r²SCAN+rVV10 gives the reaction Si-C + H2O → Si-OH + H-C of one molecule with one Si-C bond in hydrogenated amorphous silicon carbonitride (a-SiCN:H, 21 at.% H, Si₄₆N₃₂C₂₆H₂₈ cell) (at one 1.9 Å bond picked as typical, with the attacked Si bonded to 2 N and 2 C, and the leaving C to 2 H and 2 Si at angles of 107°, 110° and 112° to the bond) (remark: the glass is a bond-switching model; other bonds change too; this glass's gap and easiest reactions may be those of defects) a zero-point correction to the energy of the molecule beside the bond before it reacts (relative to the free gas and the empty glass) of 0.12 eV. PBEsol predicts that Mn_Al substitution at the Σ3 (112)[11̄0] STGB in CsCl-type NiAl (1.24 solute atoms per nm²) has a magnetic moment of the Mn solute of 3.24 μB. transition-state theory on r²SCAN+rVV10 gives a single Mo adatom on a 1-ML pseudomorphic Ta overlayer on W(110) (remark: not checked against measurements; the added element's arrangement is assumed) a rate per path of hopping in the easiest direction (25 °C) of 55000 s⁻¹, a rate per path of hopping in the easiest direction (100 °C) of 1.8e+06 s⁻¹, a rate per path of hopping in the easiest direction (250 °C) of 1e+08 s⁻¹ and a rate per path of hopping in the easiest direction (400 °C) of 9.3e+08 s⁻¹. harmonic transition-state theory on rev-vdW-DF2 predicts that the surface reaction NH₃* + O* → NH₂* + OH* on the Ru/Si-terminated (110) surface of CsCl-type RuSi (remark: this method missed its lab check on barriers) has a log10 of the forward rate constant in s⁻¹ (200 °C, per site at unit coverages) of 4.1, a log10 of the forward rate constant in s⁻¹ (300 °C, per site at unit coverages) of 5.4, a log10 of the forward rate constant in s⁻¹ (400 °C, per site at unit coverages) of 6.4 and a log10 of the backward rate constant in s⁻¹ (300 °C, per site at unit coverages) of 9.9. r²SCAN on r²SCAN+rVV10 geometries predicts that a free-standing rutile (P42/mnm) GeO₂(110) slab with 2 cation layers (bare) (remark: not checked against measurements) has a surface energy (mean of both faces) of 1.0 J/m², an energy relative to the bulk rutile (P42/mnm) phase of 535.6 meV per cation and a magnitude of the difference between its faces' vacuum levels of 0.00 eV. ωB97M-V/SMD//B3LYP-D4 with 12 explicit outer waters gives the aqueous equilibrium [Cd(H2O)7]²⁺ + C2H3N3 ⇌ [Cd(C2H3N3)(H2O)5]²⁺ + 2 H2O (ligand, in any protonation state: 1,2,4-triazole) (remark: this method missed its lab check; the method's mean absolute error on like measurements is 1.8 log units) a log10 of the binding constant at 25 °C of 3.5 and a standard Gibbs energy of reaction at 25 °C of -20.1 kJ/mol. r²SCAN + a Boltzmann size-effect model predicts that A15 Mo3Sn (Pm-3n) ((001) top surface, current in that plane and perpendicular to [100], single crystal with fully diffuse surfaces) (remark: not checked against measurements; its bulk resistivity comes from a calculation that missed its lab check) has a square-wire resistivity at 295 K (5 nm wide) of 37.5 μΩ cm, a square-wire resistivity at 295 K (10 nm wide) of 27.2 μΩ cm and a square-wire resistivity at 295 K (20 nm wide) of 22.1 μΩ cm. rev-vdW-DF2 gives the reaction CH3C(CH3)N* → CH3C(CH2)N* + H* on Al-terminated θ-CuAl2(001) (remark: not checked against measurements) a reaction energy (each species adsorbed separately) of 0.19 eV. BEEF-vdW on rescaled rev-vdW-DF2 geometries gives Mg in place of one Ir atom 4.4 Å below the Ir(111) surface (remark: the same calculation in rev-vdW-DF2 missed its lab check on pure metals) a substitution energy (Mg taken from solid Mg, Ir returned to solid Ir) of -0.48 eV. RPBE predicts that As substituting for Si at the Σ5 (310)[001] symmetric tilt grain boundary in fluorite NiSi2 (one solute atom per 0.92 nm²) (remark: not checked against measurements) has a segregation energy from a substitutional site in bulk NiSi2 (negative if bound) (most stable site) of -0.49 eV. LDA gives a monolayer of GeSe isostructural with SnS (in a form with no polar shift, on the polar form's lattice) (remark: not checked against measurements) an energy relative to the polar form of 28.07 meV per 4-atom cell. r2SCAN predicts that S migration by the interstitial mechanism in α-Al2O3 (R-3c) (path: the lowest for long-range travel, charge +2) (remark: not checked against measurements) has a migration barrier of 2.30 eV.